Computed values

LAK on r2SCAN geometries gives a Ga atom (bonded to 4 O; 2.96 Å from the defect) at interstitial H (charge -1; as H on metal; nearest metals Zn at 1.6 Å, In at 1.9 Å, Zn at 2.6 Å, Ga at 3.0 Å and In at 3.3 Å) in amorphous InGaZnO4 (remark: such values missed their lab check; a learned potential made the glass; usually not the lowest form at this charge) a C_Q(⁷¹Ga) of 15.5 MHz.